First-principles data

When Ca3NiZn3 [C2/m] is calculated with r2SCAN meta-GGA, the volume-normalised absorption cross-section of a small spherical particle in water over 400–700 nm is 29 μm²/μm³ and the volume-normalised absorption cross-section of a small spherical particle in water over 700–1350 nm is 5.2 μm²/μm³.
When La8P3OSe4 [R-3m] is calculated with r2SCAN+rVV10, the volume-normalised absorption cross-section of a small spherical particle in water over 400–700 nm is 9.8 μm²/μm³ and the volume-normalised absorption cross-section of a small spherical particle in water over 700–1350 nm is 26 μm²/μm³.